First-principles data

formula; symmetry; system; functional; remark; average nearest-neighbor distance [Å]; geometric slab thickness excluding atomic radii [Å]; separation of the closest pair of atoms [Å]
Ta2Ni5 intermetallic; Ibam; (110)-oriented surface, 11.0 Å film; r²SCAN; -; 2.431; 9.657; 2.366
Ba2Ag intermetallic; P-3m1; (10-10)-oriented surface, 12.3 Å film; r²SCAN; -; 3.310; 10.70; 3.290
lanthanum zinc silicide LaZnSi; P-6m2; (11-20)-oriented surface, 16.7 Å film; r²SCAN; -; 2.663; 14.73; 2.378
Ga2 In2 S5 Se1(100) surface; C2; 13.9 Å film; HSE06; -; 2.321; 14.27; 2.211
molybdenum gallium oxide MoGaO3; C2/c; (001)-oriented surface, 7.8 Å film; r²SCAN; "not the ground state; doubtful"; 1.864; 6.023; 1.774
Rh8Sn intermetallic; I4/mmm; (001)-oriented surface, 5.8 Å film; r²SCAN; -; 2.652; 4.305; 2.619
Y3Au2Zn3 intermetallic; Cmcm; (110)-oriented surface, 8.1 Å film; r²SCAN; -; 2.690; 6.788; 2.482
potassium nitride KN3; R-3m; (11-20)-oriented surface, 8.3 Å film; HSE06; -; 1.575; 6.206; 1.173
Cu2Al; I41/amd; (001) surface, 22.2 Å film; r²SCAN; -; 2.551; 20.28; 2.536
Zr6MoAg intermetallic; C2/m; (100)-oriented surface, 11.6 Å film; r²SCAN; -; 2.885; 9.584; 2.723
HfTaAg intermetallic; P4/nmm; (100)-oriented surface, 13.5 Å film; r²SCAN; -; 2.819; 12.06; 2.713
NbW2Mo3 intermetallic; Cmmm; (010)-oriented surface, 4.7 Å film; r²SCAN; -; 2.651; 2.914; 2.638